First-principles data

LAK predicts that orthorhombic BiSr2RbO5 [Immm] has a formation energy of -2.14 eV/atom. SevenNet-0 (machine-learned potential) gives PtGe4S3Te2 [I4mm] a formation energy of -0.09 eV/atom. r2SCAN meta-GGA predicts that trigonal ZrHfSi2C4 [P3m1] has a formation energy of -0.21 eV/atom. SevenNet-0 (machine-learned potential) gives triclinic Mg2Ge2SbPAs2 [P1] a formation energy of -0.24 eV/atom. DFT (PBEsol) gives monoclinic Ti3LiO6 [Cm] a formation energy of -3.00 eV/atom. PET-MAD-S 1.6 (machine-learned potential) gives rhombohedral Cd7S6Te [R-3m] a formation energy of -0.69 eV/atom. r2SCAN meta-GGA gives trigonal MnCuKCl6 [P312] a formation energy of -1.30 eV/atom. HSE06 hybrid DFT predicts that B6AlPSb6 [Imm2] (remark: doubtful: it includes the strain energy of another functional's geometry) has a formation energy of 0.20 eV/atom. SevenNet-l3i5 (machine-learned potential) predicts that hexagonal PuF3 [P63/mmc] has a formation energy of -3.73 eV/atom. In experiments on PuF3 (hexagonal, P-3c1), the formation enthalpy is -1552 kJ/mol. r2SCAN meta-GGA predicts that hexagonal Cu3Co2Mo3 [P-62m] has a formation energy of 0.31 eV/atom. RPA@r2SCAN gives tetragonal PdTa5 [P4/mmm] a formation energy of -0.08 eV/atom. r2SCAN meta-GGA predicts that monoclinic SnMn [C2/m] has a formation energy of -0.03 eV/atom. HSE06 hybrid DFT predicts that rhombohedral Mn2Ba6N6O [R-3] has a formation energy of -0.73 eV/atom. DFT (PBEsol) gives tetragonal CoMgC4N4Se4 [I-4] a formation energy of 0.22 eV/atom. r2SCAN meta-GGA gives orthorhombic In6AgZnAu4Y4La2 [Imm2] a formation energy of -0.76 eV/atom. revTPSS gives trigonal V2FeBaAgNaO8 [P3m1] (remark: doubtful: it includes the strain energy of another functional's geometry) a formation energy of -1.95 eV/atom. r2SCAN meta-GGA predicts that Pd4Co5 [I4/mmm] (spins ferromagnetic) has a formation energy of -0.01 eV/atom. DFT-LDA predicts that AlGaS2Te [Pmm2] (remark: doubtful: it includes the strain energy of another functional's geometry) has a formation energy of -0.76 eV/atom. HSE06 hybrid DFT gives rhombohedral Ga2Ca3O6 [R-3c] a formation energy of -2.37 eV/atom. r2SCAN meta-GGA predicts that tetragonal AlCdPt6 [P4/mmm] has a formation energy of -0.47 eV/atom. DFT (PBEsol) gives tetragonal Lu2SbO2 [I4/mmm] a formation energy of -2.72 eV/atom. DFT (PBEsol) gives monoclinic NbLaSr2O6 [C2/m] a formation energy of -3.08 eV/atom. MACE-MPA-0 (machine-learned potential) gives Hf2FeCu [P4/mmm] a formation energy of -0.21 eV/atom. DFT-LDA predicts that SrPdNiGa5 [Imm2] (remark: doubtful: it includes the strain energy of another functional's geometry) has a formation energy of -0.53 eV/atom. GAM predicts that tetragonal Co2PdGe2 [P4/mbm] has a formation energy of -0.29 eV/atom. revTPSS gives tetragonal Al6PdCa [P4/mmm] a formation energy of -0.32 eV/atom. r2SCAN meta-GGA gives trigonal Ni3Zr2Si4 [P-3m1] a formation energy of -0.43 eV/atom. PET-MAD-S 1.6 (machine-learned potential) predicts that GeSe [P63mc] (remark: doubtful: it includes the strain energy of another functional's geometry) has a formation energy of 0.00 eV/atom. Measurements on GeSe (Pnma) find a formation enthalpy of -50.3 kJ/mol (298.15 K). RPA@r2SCAN predicts that orthorhombic TiReSe4 [Cmmm] has a formation energy of -0.46 eV/atom. RPA@r2SCAN predicts that tetragonal SiGe3 [P-4m2] has a formation energy of 0.01 eV/atom. TPSS gives tetragonal Sn3Sr4O10 [I4/mmm] (remark: doubtful: it includes the strain energy of another functional's geometry) a formation energy of -2.40 eV/atom. HSE06 hybrid DFT gives tetragonal AlCrY2O6 [P4/mmm] (remark: not the ground state) a formation energy of -3.08 eV/atom.